First-principles data

[r²SCAN] TiRuSi in Ima2, (011) face, Si-terminated, with Ti₂Ru₂ beneath and, on the other side, terminated by 2 Ru, with 2 Si and 2 Ti beneath: averaged surface energy E_surf = 2.72 J m⁻², isotropic part of the mean tensile surface stress = 2.7 N/m
[HSE06] Sr₄Sn₃O₁₀ in I4/mmm, (001) face, O-terminated, with Sr beneath, from the bulk band edges: conduction band minimum below the vacuum level = 1.86 eV
[r²SCAN with HSE06 band edges] BaSiF6 in R-3m, F vacancy, in the growth that favours it most: energy of formation for net charge +1 with the electron chemical potential at the VBM = -4.63 eV, energy of formation for net charge 0 with the electron chemical potential at the VBM = 2.04 eV, energy of formation for net charge -1 with the electron chemical potential at the VBM = 9.51 eV
[r²SCAN] ZrFe2Zn20 in Fd-3m, (111) surface, ending in half a plane of Zn over 3 Zn: averaged surface energy E_surf = 1.36 J m⁻², isotropic part of the mean tensile surface stress = 1.2 N/m
[r²SCAN with HSE06 band edges] orthorhombic aluminium molybdate, hydrogen in an interstitial position: number of unpaired electrons per defect of charge +1 = 0.00, number of unpaired electrons per defect of charge 0 = 1, number of unpaired electrons per defect of charge -1 = 0.00
[HSE06] Ge(Se₁₋ₓSₓ)₂ (x = 0.625) in Fdd2, random substitutional alloy: calculated band gap = 2.95 eV
[r²SCAN] iridium diphosphide (IrP₂) in P2₁/c, (010) face, P-terminated, with Ir beneath: surface formation energy = 1.88 J m⁻²
[HSE06] molybdenite (moly disulfide) in P6₃/mmc, oxygen replacing sulfur neighboring tantalum replacing molybdenum: binding energy Eb for (O_{S}–Ta_{Mo}) (q = -1) from O_{S} (q = 0) + Ta_{Mo} (q = -1) (energy released on pairing) = 0.29 eV
[r²SCAN with HSE06 band edges] BaMgO₂ in P4/nmm, manganese replacing magnesium: ZPL position for electron capture by a center of charge +2 = 2.60 eV, dFC (electron capture, initial charge state +2) = 1.33 eV, average vibrational quantum for electron capture by a centre of charge +2 = 75 meV, lower-bound Huang-Rhys factor for capture of an electron by the defect with charge +2 = 17.8, classical barrier height Eb for radiationless electron capture at defect charge +2 = 0.30 eV, peak photon energy emitted if electron capture by the +2 charge state is radiative = 1.27 eV
[r²SCAN] barium samarium niobate (Ba₂SmNbO₆) in Fm-3m, (100) face, SmNbO₄-terminated, with O beneath, from the bulk band edges (remark: 4f levels left out): conduction band minimum below the vacuum level = 1.74 eV
[HSE06] Zr₅Ti₇O₂₄ in Pc, vanadium replacing zirconium, site 2a: 0 0.08 0: E(+/0) - E_VBM = 2.34 eV, E_CBM - E(+/0) = 2.50 eV, E(0/-) - E_VBM = 3.07 eV, E_CBM - E(0/-) = 1.76 eV, E(-/2-) - E_VBM = 4.53 eV, E_CBM - E(-/2-) = 0.30 eV
[r²SCAN] La₂Cu₂In in P4/mbm, (110) face, terminated by a half layer of In, with La beneath: surface formation energy = 1.13 J m⁻²